| crystal | space group | case | theory | remark | result | expt. |
|---|---|---|---|---|---|---|
| PdAs6H12O4 | No. 12 | - | r²SCAN+rVV10 | doubtful: two programs disagree under rev-vdW-DF2 | a-axis lattice constant 13.83 Å; β (conventional cell) 102.6 ° | - |
| ScInGa2O6 | No. 164 | - | DFT (PBEsol) | - | a-axis lattice constant 3.311 Å; lattice parameter c 11.88 Å; density 5.816 g cm⁻³; mean distance to the closest neighbouring atom 1.980 Å; shortest O–neighbor distance in the first coordination shell 1.912 Å; maximum first-shell O–neighbour separation r_max 2.188 Å | - |
| Y2CoGa8 | No. 123 | uniaxial strain ∥ [001]: -1% | DFT (PBE) | - | a-axis lattice constant 4.256 Å; lattice parameter c 11.04 Å; density 6.599 g cm⁻³; mean distance to the closest neighbouring atom 2.761 Å; shortest Ga–neighbor distance in the first coordination shell 2.485 Å; maximum first-shell Ga–neighbour separation r_max 3.024 Å | unstrained Y2CoGa8 (Ho2CoGa8 type, P4/mmm): a = 4.226, c = 11.04 Å |
| Ru3Ir5 | No. 38 | (001) biaxial strain, ε = +1.2% | DFT (r2SCAN) | - | a-axis lattice constant 4.399 Å; b 5.522 Å; lattice parameter c 9.382 Å; density 18.42 g cm⁻³; mean distance to the closest neighbouring atom 2.699 Å; shortest Ir–neighbor distance in the first coordination shell 2.697 Å | - |
| TiSi2O6 | C2 | - | DFT (PBE) | - | a-axis lattice constant 9.478 Å; b 5.056 Å; lattice parameter c 5.773 Å; density 2.402 g cm⁻³; mean distance to the closest neighbouring atom 1.653 Å; β (conventional cell) 91.15 ° | - |
| WNbO4 | No. 65 | uniaxial strain ∥ [010]: -0.5% | DFT (PBEsol) | - | a-axis lattice constant 6.966 Å; b 6.994 Å; lattice parameter c 2.768 Å; density 8.390 g cm⁻³; mean distance to the closest neighbouring atom 1.984 Å; shortest O–neighbor distance in the first coordination shell 1.953 Å | - |
| Al2AsPO8 | No. 82 | (001) biaxial strain, ε = -1.2% | DFT (PBEsol) | - | a-axis lattice constant 7.098 Å; lattice parameter c 15.09 Å; density 2.515 g cm⁻³; mean distance to the closest neighbouring atom 1.636 Å; shortest P–neighbor distance in the first coordination shell 1.534 Å; maximum first-shell P–neighbour separation r_max 1.536 Å | - |
| Cd3Se2Te | P63mc | - | DFT (r2SCAN) | - | a-axis lattice constant 4.441 Å; lattice parameter c 21.76 Å; density 5.565 g cm⁻³; mean distance to the closest neighbouring atom 2.687 Å | - |
| Sc3GaAlN5 | I4mm | - | DFT (r2SCAN) | - | a-axis lattice constant 3.111 Å; lattice parameter c 21.84 Å; density 4.740 g cm⁻³; mean distance to the closest neighbouring atom 2.127 Å; shortest Al–neighbor distance in the first coordination shell 2.078 Å; maximum first-shell Al–neighbour separation r_max 2.200 Å | - |
| CoNi4Si10 | R-3m | - | DFT (PBEsol) | - | a-axis lattice constant 3.795 Å; lattice parameter c 46.45 Å; density 4.941 g cm⁻³; mean distance to the closest neighbouring atom 2.305 Å | - |
| LiNa2CuSe2 | No. 187 | (0001) biaxial strain, ε = -0.5% | DFT (PBEsol) | - | a-axis lattice constant 4.134 Å; lattice parameter c 7.941 Å; density 3.877 g cm⁻³; mean distance to the closest neighbouring atom 2.622 Å; shortest Na–neighbor distance in the first coordination shell 3.092 Å; maximum first-shell Na–neighbour separation r_max 3.118 Å | - |
| TlAg3Se2 | No. 12 | - | DFT (r2SCAN) | - | a-axis lattice constant 16.49 Å; b 4.330 Å; lattice parameter c 8.863 Å; density 7.931 g cm⁻³; mean distance to the closest neighbouring atom 2.748 Å; β (conventional cell) 114.8 ° | - |
| Pb2ZrTiO6 | No. 160 | - | DFT (r2SCAN) | - | a-axis lattice constant 5.735 Å; lattice parameter c 14.25 Å; density 7.974 g cm⁻³; mean distance to the closest neighbouring atom 2.053 Å; shortest Ti–neighbor distance in the first coordination shell 1.889 Å; maximum first-shell Ti–neighbour separation r_max 2.086 Å | - |
| 3C-SiC | - | - | DFT (PBEsol) | - | a-axis lattice constant 4.359 Å; density 3.215 g cm⁻³; mean distance to the closest neighbouring atom 1.888 Å; shortest C–neighbor distance in the first coordination shell 1.888 Å; maximum first-shell C–neighbour separation r_max 1.888 Å | a = 4.36 Å (3C, 300 K), density = 3.22 g/cm³ (β, X-ray density) |
| Mg2ZnO3 | No. 156 | (0001) biaxial strain, ε = -1.6% | DFT-LDA | - | a-axis lattice constant 3.187 Å; lattice parameter c 15.45 Å; density 3.960 g cm⁻³; mean distance to the closest neighbouring atom 1.941 Å; shortest O–neighbor distance in the first coordination shell 1.930 Å; maximum first-shell O–neighbour separation r_max 1.961 Å | - |
| Sn2S3Se | No. 8 | - | r²SCAN+D3(BJ) | - | a-axis lattice constant 24.98 Å; b 3.702 Å; lattice parameter c 6.404 Å; density 4.787 g cm⁻³; mean distance to the closest neighbouring atom 2.593 Å; β (conventional cell) 104.8 ° | - |